Computed values

amorphous InGaZnO4, O atom (bonded to 1 In, 1 Ga and 1 Zn; 3.81 Å from the defect) at an O vacancy holding one H (charge -1; as H on metal; the missing O was bonded to 1 In and 3 Zn; nearest metals In at 1.4 Å, Zn at 2.2 Å, Zn at 2.4 Å, Zn at 3.0 Å and In at 3.2 Å)
functional: HSE06 on r2SCAN geometries
remark: such values missed their lab check; a learned potential made the glass; metals trap two of the electrons, and in HSE06 such forms are almost never as stable as charge +1; includes a lasting rearrangement of the glass; the sign means little, as η is near 1
oxygen-17 quadrupolar coupling C_Q: 4.51 MHz